Computed values

BLYP run on ordered NbAs0.25P0.75 (Pmm2), titanium at the niobium position (site 1 of 6), 1 out of 16 (remark: doubtful: it includes the strain energy of another functional's geometry) finished: ΔE_sub = -0.2 eV